Calculated properties

Calculations on neutral V_Mg (next to 8 Au and 6 Mg) in monoclinic Mg5Au6Ga (C2/m) (24-atom cell, from the pure elements) with DFT-LDA (remark: doubtful) yield a formation energy of 2.16 eV. With HSE, we obtain for neutral H_i in trigonal PbSnS2 (P3m1) (36-atom cell, from the pure elements) (remark: doubtful: it includes the strain energy of another functional's geometry) a formation energy of 1.20 eV.